First-principles data

According to RPBE//rev-vdW-DF2, the reaction Al(CH3CH(CH2)CH3)(Me-amd)* → Al(Me-amd)* + CH3CH(CH2)CH3* on Al-terminated NiAl(100) (Me-amd: N,N'-dimethylacetamidinate) has an activation barrier from the adsorbed reactant of 1.67 eV.

At the optB88-vdW//rev-vdW-DF2 level, the reaction Zr(N(CH3)2)3(Cp)* → Zr(N(CH3)2)2(Cp)* + N(CH3)2* on Si-terminated ZrSi2(021) (axes c < a < b) (remark: the same calculation in rev-vdW-DF2 missed its lab check) shows an activation barrier from the adsorbed reactant of 0.39 eV and an energy of the transition state relative to the gas-phase reactant of -1.10 eV.

According to rev-vdW-DF2, the surface reaction CHCCHCHCO_ads → CHCHCCH_ads + CO_ads over Ir(100) (remark: this method missed its lab check) has an activation barrier from the adsorbed reactant of 0.35 eV.

At the RPBE//rev-vdW-DF2 level, the reaction Ru(Me-amd)2(CO)2* → Ru(CH3NC(CH3)NCH2)(Me-amd)(CO)2* + H* on Al-terminated RuAl(100) precovered with 14.9 Al per nm² (1.61 nm² cell, Me-amd: N,N'-dimethylacetamidinate) (remark: the surface itself rearranges; the layer is metastable; the reactant is unbound in this method, so this means little) shows an activation barrier from the adsorbed reactant of 1.59 eV.

At the r²SCAN+rVV10//rev-vdW-DF2 level, the reaction Ti(N(CH3)2)2Cl2* → Ti(CH3NCH2)(N(CH3)2)Cl2* + H* on Al-terminated Al3Ti(110) precovered with 17.1 H per nm² (1.4 nm² cell) (remark: the same calculation in rev-vdW-DF2 missed its lab check on clean surfaces' barriers; the layer rearranges into a higher form than its reference, and a lower one may exist; the barrier may be far too high, as the path may not begin at the reactant's lowest pose; the search may have missed a lower arrangement of the layer; the barrier may be too low, as DFT didn't follow the whole path) shows an activation barrier from the adsorbed reactant of 1.37 eV.

According to RPBE//rev-vdW-DF2, the reaction Ta((CH3)3CN)(N(CH3)2)3(NH)* → Ta((CH3)3CN)(N(CH3)2)2(NH)* + N(CH3)2* on N-terminated ε-TaN(10-11) has an activation barrier from the adsorbed reactant of 0.76 eV.

According to rev-vdW-DF2, the reaction Ni(CH2CHCH2)2* → Ni(CH2CHCH2)(CH2CHCH)* + H* on Al-terminated Ni2Al3(10-11) (remark: this method missed its lab check) has an activation barrier from the adsorbed reactant of 0.81 eV and an energy of the transition state relative to the gas-phase reactant of -2.53 eV.

At the rev-vdW-DF2 level, the reaction AlH(CH3)2* → Al(CH3)2* + H* on Al-terminated θ-CuAl2(001) precovered with 2.2 hfac per nm² (1.83 nm² cell, hfac: hexafluoroacetylacetonate) (remark: this method missed its lab check on clean surfaces' barriers; the layer rearranges into a lower form than its reference; the layer has a lower arrangement that the search missed; counts from the reactant's rearranged layer; the search may have missed a lower arrangement of the layer) shows an activation barrier from the adsorbed reactant of 0.56 eV and a reverse activation barrier from the separately adsorbed products of 0.35 eV.

At the rev-vdW-DF2 level, AlCl2F* → AlClF* + Cl* over the clean Al-terminated D023-ZrAl3(110) surface (remark: this method missed its lab check) shows an activation barrier from the adsorbed reactant of 0.21 eV and an energy of the transition state relative to the gas-phase reactant of -2.10 eV.

At the RPBE//rev-vdW-DF2 level, the reaction Rh(EtCp)(chd)* → Rh(EtCp)* + chd* on Rh(111) precovered with 5.7 NH per nm² (1.57 nm² cell, chd: 1,3-cyclohexadiene) (remark: the path may rise further; a lower path may have been missed; only an estimate, as no saddle converged; the reactant is unbound in this method, so this means little) shows an activation barrier from the adsorbed reactant of 1.83 eV.

According to RPBE//rev-vdW-DF2, the reaction Ru(EtCp)2* → Ru(EtCp)* + (EtCp)* on Ru(10-15) precovered with 1.2 (EtCp) per nm² (surface cell area 1.69 nm²) (remark: an adsorbate's ring lies on the surface, and has nearly left its metal; an adsorbed state may be short-lived; the barrier may be far too high, as the path may not begin at the reactant's lowest pose; the reactant is unbound in this method, so this means little) has an activation barrier from the adsorbed reactant of 0.33 eV.

At the r²SCAN+rVV10//rev-vdW-DF2 level, H<sub>2</sub>(a) → 2 H(a) over Mo(321) predosed with O to 10.8 atoms/nm² (surface cell area 1.11 nm²) (remark: the same calculation in rev-vdW-DF2 missed its lab check on clean surfaces' barriers) shows an activation barrier from the adsorbed reactant of 0.17 eV.

According to rev-vdW-DF2, the reaction Ni(acac)2* → Ni(CH3C(O)CHC(CH2)O)(acac)* + H* on Ni/Si-terminated NiSi(111) precovered with 7.8 Ni per nm² (1.54 nm² cell, acac: acetylacetonate) (remark: this method missed its lab check on clean surfaces' barriers) has an activation barrier from the adsorbed reactant of 1.01 eV and an energy of the transition state relative to the gas-phase reactant of -1.88 eV.

At the r²SCAN+rVV10//rev-vdW-DF2 level, the reaction Si2Cl6* → 2 SiCl3* on Co/Si-terminated CoSi(100) precovered with 0.6 iPr-dad per nm² (1.56 nm² cell, iPr-dad: 1,4-diisopropyl-1,4-diazabutadiene) (remark: the same calculation in rev-vdW-DF2 missed its lab check on clean surfaces' barriers; an adsorbed state may be short-lived; the saddle is mainly another motion than the bond's breaking; the slab's lower magnetic state isn't used; further bonds break past the saddle) shows an activation barrier from the adsorbed reactant of 0.28 eV.

According to RPBE//rev-vdW-DF2, the TiSi<sub>2</sub>(111) surface reaction Ti(CH<sub>3</sub>)Cl<sub>3</sub>* → Ti(CH<sub>2</sub>)Cl<sub>3</sub>* + H* (C54 structure, Si-terminated slab, 5.9 at./nm² of preadsorbed I) (surface cell area 1.36 nm²) (remark: an adsorbed state may be short-lived; the layer has a lower arrangement that the search missed; the surface itself rearranges; the reactant is unbound in this method, so this means little) has an activation barrier from the adsorbed reactant of 2.67 eV.

According to rev-vdW-DF2, the surface reaction Co(CH<sub>2</sub>CHCH<sub>2</sub>)(CO)<sub>3</sub>(a) → Co(CH<sub>2</sub>CHCH<sub>2</sub>)(CO)<sub>2</sub>(a) + CO(a) on Si-terminated CoSi<sub>2</sub>(111) with H preadsorbed at 8.1 atoms nm⁻² (surface cell area 1.49 nm²) (remark: this method missed its lab check on clean surfaces' barriers; the layer has a lower arrangement that the search missed) has an activation barrier from the adsorbed reactant of 0.21 eV.